Computed values

surface reaction Si$_2$H$_6$(ads) → 2 SiH$_3$(ads) on Si-terminated Mo$_3$Si(110) with 3.0 CO per nm² coadsorbed, simulation cell of 1.35 nm² in the surface plane by rev-vdW-DF2 -> Si-Si distance in the transition state (breaking bond) 3.27 Å, magnitude of the transition state's imaginary frequency (rigid slab) 112 cm-1, net Bader charge on the adsorbate in the transition state -0.35 e, zero-point correction to the forward barrier 0.00 eV